Calculated properties

compound; symmetry; system; method; result
CuAu-ordered silver indium selenide; P-4m2; -; r²SCAN; lattice thermal conductivity in its best direction at 300 K by the Boltzmann equation in r2SCAN 1.32 W/(m K)
LiMnVO4 (lithium manganese vanadium oxide); Cmcm; -; r2SCAN+U with the gap of HSE06, with independent particles; "film's extinction coefficient k at 248 nm 0.54; film's refractive index n at 248 nm 2.80"
Ni7Ge (nickel germanide); Fm-3m; -; r²SCAN; energy of formation -0.1 eV/atom
BaIn2Te4 (barium indium telluride); Cccm; (131) slab; r2SCAN+rVV10; surface energy 0.4 J/m2